DFT results

When Li2TaAsO6 (R3) (+1.2% biaxial strain in the (0001) plane) is calculated with GGA-PBE, the calculated minimum vertical band gap is 3.081 eV. When A15 AuV3 (No. 223) is calculated with GGA-PBE, the electronic density of states near the Fermi level (within about 0.2 eV) is 1.809 states/eV per atom. When SiO2 (Pccn) (+2% biaxial strain in the (100) plane) is calculated with non-SCC DFTB (tight binding), the strain energy Es is 6.672 meV atom⁻¹ and the average in-plane stress (σxx + σyy)/2 (tensile > 0) is 4.118 GPa. When O2P2S (No. 139) is calculated with DFT-LDA, the calculated bandgap energy is 0.00 eV. We ran GFN1-xTB (tight binding) on AsB2N (No. 115) and found that its incompressibility is 219 GPa. We ran GGA-PBEsol on AlGeLaO6Ti (No. 216) and found that its calculated bandgap energy is 2.55 eV. We ran GGA-PBE on AlAsGaN (No. 156) and found that its a is 3.605 Å, its lattice constant c is 12.02 Å, its calculated density is 4.558 g/cm³ and its mean nearest-neighbour (NN) spacing is 2.115 Å. We ran GGA-PBE on PbBi2Te4 (lead bismuth telluride) (No. 119) and found that its mean atomic volume is 37.2 Å^3/atom. We ran PBEsol+D3 on Ga2AlPAs2 (Imm2) and found that its harmonic mean of the directional hole effective masses is 0.149 mₑ. We ran DFT-LDA on BaBiO2Cl (Cmcm) (-2% biaxial strain in the (001) plane) (remark: doubtful) and found that its CBM effective mass is 0.70 mₑ. We ran PW91 on In2PAs (P3m1) (-1.5% uniaxial strain along [0001], other dimensions held) and found that its calculated bandgap energy is 0.22 eV. When ZnGaAlO4 (zinc gallium aluminum oxide) (No. 74) is calculated with GLLB-SC, the CBM effective mass is 0.34 mₑ.